Crystal  Symmetry  Case  Method  Result
cobalt monotelluride (CoTe)  No. 194  -  r²SCAN  near-Fermi-level density of states (DOS, window half-width ≈ 0.4 eV) 0.762 states/eV per atom
Nb₂Ti₅N₇  No. 12  C2/m order with 48% unlike pairs  GGA-PBE  a 10.10 Å; lattice constant b 3.036 Å; unit cell dimension c 9.124 Å; mass per unit volume 6.241 g/cm³; average nearest-neighbour interatomic distance 2.119 Å; conventional unit cell angle β 95.70 deg
MgBaS₂  No. 166  -  GGA-PBE  mass per unit volume 3.747 g/cm³; average nearest-neighbour interatomic distance 2.843 Å; a 4.129 Å; unit cell dimension c 20.33 Å; avg. NN distance at the Ba site (6 neighbors) 3.124 Å
zinc silicon nitride (ZnSiN₂)  No. 156  at 3 GPa  r2SCAN0  calculated minimum direct band gap 2.933 eV